[r2SCAN meta-GGA] ScCu₂Zn [#225]: density of states within about 0.4 eV of the Fermi level = 0.522 states/eV per atom
[r2SCAN+SOC] NbPdSi [#62], biaxial ε∥ = +1%, (001) plane: density of states within about 0.4 eV of the Fermi level = 0.526 states/eV per atom
[rSCAN] pyrite-type IrO₂, P = 20 GPa: density of states within about 0.4 eV of the Fermi level = 0.592 states/eV per atom
[vdW-DF2] Mo₂NbPtSe₈ [#10], P = 2 GPa: density of states within about 0.4 eV of the Fermi level = 0.623 states/eV per atom
[DFT (PBEsol)] ordered Pt₃Al₀.₅In₀.₅ [#139]: density of states within about 0.4 eV of the Fermi level = 0.627 states/eV per atom
[HSE06 hybrid DFT] Ag₂Co₈Ni [#12]: density of states within about 0.4 eV of the Fermi level = 0.324 states/eV per atom, spin polarisation near the Fermi level = -36.38 %, largest spin moment on one atom = 2.146 μB
[DFT (PBEsol)] Ba3FeTa2O9 [P-3m1], +3% biaxial strain in the (0001) plane: density of states within about 0.4 eV of the Fermi level = 0.208 states/eV per atom, spin polarisation near the Fermi level = -99.95 %, largest spin moment on one atom = 3.574 μB, energy relative to the unstrained cell = 21.59 meV/atom, mean in-plane stress, positive in tension = 8.174 GPa
[DFT (PBEsol)] U2Ni3Al [P63/mmc], +2.4% uniaxial strain along [11-20], other dimensions held: density of states within about 0.4 eV of the Fermi level = 1.796 states/eV per atom, spin polarisation near the Fermi level = 21.28 %, largest spin moment on one atom = 0.974 μB, energy relative to the unstrained cell = 5.118 meV/atom, uniaxial stress, positive in tension = 4.499 GPa
[MS-PBEl] Bi₃MnFeSb₃O₁₄ [#166] (remark: not the ground state): density of states within about 0.4 eV of the Fermi level = 0.192 states/eV per atom, spin polarisation near the Fermi level = -96.15 %, largest spin moment on one atom = 4.484 μB
[HSE06 hybrid DFT] InSnCu2 [P-3m1], P-3m1 order with 75% unlike pairs: density of states within about 0.4 eV of the Fermi level = 0.288 states/eV per atom
[vdW-DF] C3Te2 [Cmce], at 4 GPa: density of states within about 0.4 eV of the Fermi level = 0.421 states/eV per atom
[DFT (PBEsol)] InGaAs2 [R-3m]: density of states within about 0.4 eV of the Fermi level = 0.539 states/eV per atom, energy relative to the P4/mmm order = -31.64 meV/atom
[r2SCAN meta-GGA] CoNiAgAl₃ [#99]: density of states within about 0.4 eV of the Fermi level = 0.299 states/eV per atom, spin polarisation near the Fermi level = 9.43 %, largest spin moment on one atom = 0.800 μB, energy relative to the I4/mmm order with 100% unlike pairs = -35.53 meV/atom
[DFT (PBEsol)] IrCo₅Ni [#65]: density of states within about 0.4 eV of the Fermi level = 1.259 states/eV per atom, spin polarisation near the Fermi level = -35.18 %, largest spin moment on one atom = 1.687 μB, energy relative to the I4mm order = -24.64 meV/atom
[r2SCAN+rVV10] Zr2WReS8 [Pmm2], +3% shear strain between [100] and [001]: density of states within about 0.4 eV of the Fermi level = 0.353 states/eV per atom, energy relative to the unstrained cell = 2.481 meV/atom, shear stress = 1.345 GPa
[r2SCAN meta-GGA] SrMnZn3 [Pm-3m] (remark: not the ground state): density of states within about 0.4 eV of the Fermi level = 0.760 states/eV per atom, shear modulus (Hill average) = 13.40 GPa, Young's modulus (Hill average) = 36.32 GPa, largest spin moment on one atom = 3.540 μB, Poisson's ratio (Hill average) = 0.355
[MS1] FeCo₂NiPd [#1] (remark: doubtful: the cells may be in different spin or electronic states, so their differences needn't come from the stated change): density of states within about 0.4 eV of the Fermi level = 0.760 states/eV per atom, spin polarisation near the Fermi level = -61.25 %, largest spin moment on one atom = 2.862 μB
[r2SCAN meta-GGA] Fe2Rh8Zn2SnPb3 [I4/mmm]: density of states within about 0.4 eV of the Fermi level = 0.489 states/eV per atom, spin polarisation near the Fermi level = -42.66 %, largest spin moment on one atom = 3.418 μB
[DFT (PBEsol)] In₃Bi₃Se₇S [#160], biaxial ε∥ = +2.25%, (112̄0) plane: density of states within about 0.4 eV of the Fermi level = 0.253 states/eV per atom, energy relative to the unstrained cell = 4.356 meV/atom, mean in-plane stress, positive in tension = 1.109 GPa
[DFT (PBEsol)] ZrMn₂Zn₃ [#123], ε_biax = -3% in the (001) plane, all other strains zero: density of states within about 0.4 eV of the Fermi level = 0.666 states/eV per atom, largest spin moment on one atom = 3.072 μB, energy relative to the unstrained cell = 20.05 meV/atom, mean in-plane stress, positive in tension = -7.747 GPa
[revTPSS] TaMoSi2C4 [P3m1], P3m1 order with 10% unlike pairs: density of states within about 0.4 eV of the Fermi level = 0.373 states/eV per atom
[r2SCAN+rVV10] ordered Ti₂Mo₀.₅W₀.₅SeTe₅ [#8], uniaxially strained by -2% along [010]: density of states within about 0.4 eV of the Fermi level = 0.686 states/eV per atom, energy relative to the unstrained cell = 2.666 meV/atom, uniaxial stress, positive in tension = -1.689 GPa
[optB86b-vdW] monoclinic Nb₆C₅: density of states within about 0.4 eV of the Fermi level = 0.350 states/eV per atom
[DFT-LDA] Au₈Ag₃ [#12], biaxial ε∥ = -1.5%, (001) plane: density of states within about 0.4 eV of the Fermi level = 0.275 states/eV per atom